Computed values

| compound | system | theory | remark | ground-state QTAIM charge of Rh [e] | Bader charge of Rh with the core hole (hole charge included) [e] |
|---|---|---|---|---|---|
| pristine rhodium (111) substrate | surface Rh atom (bonded to H and 9 Rh, and to N of the adsorbate; 0.2 Å above the adsorbate-free surface's top heavy atom) beside the adsorbed product of the step NH3 → NH2* + H* (NH3 dissociates at a bond to H), surface coverage 1.01 nm⁻² | r2SCAN on r2SCAN+rVV10 geometries | the product may have lower forms | 0.18 | 0.04 |